DFT results

compound & symmetry & case & theory & remark & result \\
\hline
rhombohedral Al1 B2 O6 V1 & R$\bar{3}$ & - & r²SCAN+U & the magnetic order is undecided & magnetic moment 0.20 μB per atom \\
orthorhombic Br1 I1 Se1 & Pna2$_1$ & - & hybrid DFT (HSE06) & - & calculated band-gap energy 1.76 eV \\
triclinic CoFeC$_2$N$_6$H$_{12}$S$_4$ & P1 & - & hybrid DFT (HSE06) & - & calculated direct band gap 1.71 eV \\
tetragonal Cu1 Ni5 Pd2 & P4/mmm & (102) surface & DFT (PBEsol) & - & WF 4.88 eV \\